Calculated properties

## 4H-silicon carbide, Sb_{C}, polytype 4H, hexagonal C lattice position, uncharged, 1 unpaired e⁻, defects at 1E20/cm³, mean over directions
r2SCAN + T-matrix and Boltzmann transport results
remark: this method missed its lab check; leaves out scattering by the defect's spin or reorientation
κL at 200 K: 213 W/m-K
κL at 400 K: 113 W/m-K
κL at 600 K: 81.2 W/m-K

## cubic diamond (carbon), Hᵢ, net charge -1 per defect, number density 1 x 10^20/cm^3, scattering by free charge carriers excluded
PBEsol (partly with r2SCAN force constants) + T-matrix and Boltzmann transport results
remark: the same calculation in r2SCAN missed its lab check on dopants that give free carriers; from a small supercell, whose images affect the defect strongly
κL at 200 K: 2200 W/m-K
κL at 400 K: 823 W/m-K
κL at 600 K: 607 W/m-K